First-principles data

Formula	Space group	Method	Result
As3 Ca3 Sr2	#193	r2SCAN+rVV10	density 3.77 g/cm³
Mo1 Ta3 V1	#12	DFT (r2SCAN)	sizes of spin moments (with spin-orbit coupling, V) 1.32 μB